Calculated properties

Q: What does r2SCAN give for Cu replacing W at the (112)[1-10] STGB in C11b WSi2 (replacing W at the most compressed boundary site, coverage of one solute atom per 0.82 nm²) (remark: not checked against measurements)?
A: The solute binding energy relative to a substitutional site in bulk WSi2, negative if bound is -0.52 eV.